crystal & system & method & remark & result \\
\hline
gas-phase abstraction Ni(Me-amd)2 + H → Ni(CH3NC(CH3)NCH2)(Me-amd) + H2 & Me-amd: N,N'-dimethylacetamidinate & PBE0-D3(BJ)//ωB97X-D3(BJ) & the same calculation in ωB97M-V missed its lab check on transition metals' reaction enthalpies; spin-contaminated & reaction enthalpy at 298 K -80.8 kJ/mol \\
gaseous InF3(CO) & name: carbonyltrifluoroindium & G0W0@ωB97X-D3(BJ)//ωB97X-D3(BJ) & - & binding energy of occupied level 1 (counted from the highest, with levels of like energy grouped) 13.8 eV \\